{"formula": "YHOSe", "sg": "P21/m", "case": "(010) surface, 11.8 Å film", "xc": "PBEsol", "ionization potential [eV]": 4.96}
{"formula": "rhombohedral Cu-Al compound CuAl4 (10-11)", "sg": "R-3m, rhombohedral", "case": "4.9 Å film", "xc": "LDA", "remark": "doubtful: it includes the strain energy of another functional's geometry", "surface energy [J/m²]": 1.04}
{"formula": "monoclinic Mn-Fe-Pd-Ni compound Mn2Fe4PdNi5", "sg": "P2/m, monoclinic", "xc": "r²SCAN", "remark": "doubtful: it relaxed to a cell whose proportions differ from the given one's by over 8%", "density of states within about 0.4 eV of the Fermi level [states/eV per atom]": 0.596, "spin polarisation near the Fermi level [%]": -52.27, "largest spin moment on one atom [μB]": 3.795}
{"formula": "hexagonal Ta2Nb4CN5", "sg": "P-6m2, hexagonal", "case": "Sb at the N position (site 1 of 3), 1 in 20", "xc": "HSE06", "density of states within about 0.4 eV of the Fermi level [states/eV per atom]": 0.219}
{"formula": "tetragonal magnesium lutetium germanide (MgLu2Ge2)", "sg": "P4/mbm, tetragonal", "xc": "LDA", "density of states within about 0.2 eV of the Fermi level [states/eV per atom]": 0.283}
{"formula": "TiRh2Ni", "sg": "P4/mmm", "case": "neutral Ni-on-Rh antisite, 32-atom cell, from the pure elements", "xc": "HSE06", "remark": "doubtful: it includes the strain energy of another functional's geometry", "formation energy [eV]": 0.58}
{"formula": "TaNbIn", "sg": "I4mm", "case": "neutral Ta vacancy, 27-atom cell, from the pure elements", "xc": "r²SCAN", "formation energy [eV]": 1.94}
{"formula": "Ta2RuAl3", "sg": "P63/mmc", "case": "neutral Ta-on-Ru antisite, 36-atom cell, from the pure elements", "xc": "rev-vdW-DF2", "remark": "doubtful: it includes the strain energy of another functional's geometry", "formation energy [eV]": 2.08}
{"formula": "monoclinic Gd2Si2O7 (010)", "sg": "P21/c, monoclinic", "case": "11.0 Å film", "xc": "HISS", "electron affinity [eV]": 1.56}
{"formula": "rhombohedral scandium iridium oxide (Sc6IrO12)", "sg": "R-3, rhombohedral", "xc": "MACE-MPA-0+D3(BJ) (machine-learned potential)", "bulk modulus [GPa]": 161}
{"formula": "cubic uranium germanide (UGe3)", "sg": "Pm-3m, cubic", "xc": "r²SCAN", "lattice constant a [Å]": 4.182, "density [g/cm³]": 10.35, "mean distance to the nearest neighbour [Å]": 2.957, "shortest distance between two atoms [Å]": 2.957, "experiment": "a = 4.206 Å (Cu3Au type (L1_2), X-ray diffraction), density 10.245 g/cm³ (Cu3Au type, X-ray)"}
{"formula": "cubic Nb-Fe-Ir-Al compound NbFeIrAl (110)", "sg": "F-43m, cubic", "case": "4.3 Å film", "xc": "r²SCAN", "mean distance to the nearest neighbour [Å]": 2.543, "distance between the film's outermost nuclei [Å]": 2.287, "shortest distance between two atoms [Å]": 2.525}
{"formula": "monoclinic Pd-Au compound Pd7Au5 (100)", "sg": "C2/m, monoclinic", "case": "6.4 Å film", "xc": "r²SCAN", "work function [eV]": 5.22}
{"formula": "orthorhombic CuGaSiO4", "sg": "I212121, orthorhombic", "case": "neutral interstitial F atom, 28-atom cell, from the pure elements", "xc": "r²SCAN+rVV10", "remark": "doubtful: it includes the strain energy of another functional's geometry", "formation energy [eV]": -2.73}
{"formula": "trigonal gallium aluminum arsenide (Ga2AlAs3)", "sg": "P31m, trigonal", "case": "(10-10)-oriented surface, 6.0 Å film", "xc": "HSE06", "surface energy [J/m²]": 0.71}
{"formula": "Y2LuScO6", "sg": "P-6m2", "xc": "PBEsol", "remark": "without LO-TO splitting", "highest zone-center phonon frequency [cm⁻¹]": 648}